First-principles data

## Sc3AlN4 (Pmn21)
r²SCAN results
theoretical smallest direct gap: 0.43 eV

## MoGa3O6 (Ia-3, cubic)
HSE06 results
theoretical smallest direct gap: 2.22 eV

## VSnMnO6 (Pca2_1, orthorhombic)
r2SCAN+U+rVV10 results
theoretical smallest direct gap: 1.07 eV

## Mg4SrO5 (R-3m, rhombohedral)
r²SCAN results
theoretical smallest direct gap: 3.60 eV

## NbFeCaSrO6 (C2/c, monoclinic)
HSE06 results
theoretical smallest direct gap: 2.88 eV

## Al2Si2O7 (C2/m, monoclinic)
HSE06 results
theoretical smallest direct gap: 7.30 eV

## SnInTe (R-3m, rhombohedral)
r2SCAN+rVV10 results
theoretical smallest direct gap: 0.09 eV

## Cs8TeSe3 (Pm, monoclinic)
HSE06 results
theoretical smallest direct gap: 2.68 eV